DFT results

Cr1 O3 Sb1 (space group R-3, no. 148); r2SCAN; ΔEf: -1.92 eV per atom
cubic TiS2; r2SCAN+rVV10; ΔEf: -1.50 eV per atom [measured: TiS2 (P-3m1): formation enthalpy -407.1 kJ/mol (298 K)]
Cu2 Si1 Te4 Zn1 (space group P-42c, no. 112); r2SCAN; ΔEf: -0.21 eV per atom
Ag2 Ba1 Hg2 S4 (space group P4/nbm, no. 125); r2SCAN; ΔEf: -0.70 eV per atom
O3-type KCrO2; r2SCAN+U+rVV10; ΔEf: -2.16 eV per atom
Ti3FeCo2 (space group P-3m1); r2SCAN; ΔEf: -0.35 eV per atom
Bi2 Hg1 O2 Se2 (space group P-4m2, no. 115); HSE06+D3; ΔEf: -0.78 eV per atom
Cs4PtCN2 (space group C2/m), no spin; r2SCAN; ΔEf: -0.39 eV per atom
ZrWSi (space group Pnma); PBE; ΔEf: -0.65 eV per atom
Ag1 Ir1 O3 (space group Fd-3m, no. 227); r2SCAN; ΔEf: -0.61 eV per atom
Fe3PdB2 (space group Fmm2); r2SCAN; ΔEf: -0.11 eV per atom
N1 O2 Ta1 Yb1 (space group Pnma, no. 62); r2SCAN; ΔEf: -2.64 eV per atom
Ca1 Ge1 Mn3 O8 (space group Cm, no. 8); r2SCAN+U; ΔEf: -2.20 eV per atom
Na3Tl4Bi3 (space group Cmmm); r2SCAN; ΔEf: -0.22 eV per atom
Rh7 Sc4 Si6 (space group I4/mmm, no. 139); r2SCAN; ΔEf: -1.00 eV per atom
Co1 H6 K1 Sr1 (space group F-43m, no. 216); PBE; ΔEf: -0.18 eV per atom
Ta7Fe6 (space group R-3m); PBE; ΔEf: -0.20 eV per atom
Fe3 Na7 O4 S4 (space group P-4, no. 81); r2SCAN; ΔEf: -1.40 eV per atom
Ag1 K1 Mo1 S4 (space group I-4, no. 82); r2SCAN; ΔEf: -0.75 eV per atom
Fe1 O4 Sr1 (space group I41/a, no. 88); r2SCAN; ΔEf: -1.84 eV per atom
Ag1 Cu1 F6 (space group R-3, no. 148); r2SCAN+rVV10; ΔEf: -1.40 eV per atom
B1 Gd1 W1 (space group P-62m, no. 189); r2SCAN; ΔEf: 0.32 eV per atom
HfOsGe (space group Pnma); PBE; ΔEf: -0.55 eV per atom
Al1 Br1 O1 (space group Pmmn, no. 59); HSE06+D3; ΔEf: -2.29 eV per atom
Bi1 S2 Tl1 (space group R-3m, no. 166); r2SCAN+rVV10; ΔEf: -0.50 eV per atom
Ca1 N2 Si1 (space group Pna21, no. 33); HSE06; ΔEf: -1.28 eV per atom
I2 Pd1 Se6 (space group P-1, no. 2); rev-vdW-DF2; ΔEf: -0.07 eV per atom
K1 Sc1 Te2 (space group P63/mmc, no. 194); r2SCAN+rVV10; ΔEf: -1.48 eV per atom
BaPd (space group Pm-3m); PBE; ΔEf: -0.49 eV per atom
O1 Se3 Zr2 (space group P21/m, no. 11); r2SCAN+rVV10; ΔEf: -2.02 eV per atom
Li1 Mn2 O6 Sc1 (space group R3, no. 146); r2SCAN+U; ΔEf: -2.48 eV per atom
MgTaNbO6 (space group P3); PBE; ΔEf: -2.72 eV per atom